Computed values

crystal & symmetry & system & theory & remark & result \\
\hline
Al(111) (clean surface) & - & surface Al atom (bonded to 6 Al, and to Cl and Ti of the adsorbate; 0.3 Å above the adsorbate-free surface's top heavy atom) beside the adsorbed product of the step TiCl4 → TiCl3* + Cl*, surface concentration Γ = 0.91 nm⁻² & r2SCAN on r2SCAN+rVV10 geometries & the product may have lower forms & atoms-in-molecules (AIM) charge on Al in the ground state 0.50 e; Bader charge on Al in the core-hole state, including the charge of the hole -0.72 e \\
α-Al2O3 & R-3c & C on O's site next to interstitial Cu, charge -1 & DFT (r2SCAN) & - & q_Bader(Al) for one atom 1.8 Å from the defect center 2.45 e; q_Bader(Al) for one atom 2.0 Å from the defect center 2.46 e; q_Bader(Al) for one atom 2.1 Å from the defect center 2.48 e; avg. Bader charge (2 O sites, 2.4 Å from defect center) -1.65 e; avg. Bader charge (2 O sites, 2.5 Å from defect center) -1.67 e; q_Bader(Al) for one atom 2.7 Å from the defect center 2.49 e \\
bare AlN(10-10) surface & - & surface Al atom (bonded to H and 3 N; 0.1 Å below the adsorbate-free surface's top heavy atom) beside intact adsorbed SiH3(NMe2), surface concentration Γ = 1.08 nm⁻² & r2SCAN on r2SCAN+rVV10 geometries & at best metastable, as a reacted form is lower & atoms-in-molecules (AIM) charge on Al in the ground state 2.36 e; Bader charge on Al in the core-hole state, including the charge of the hole 2.58 e \\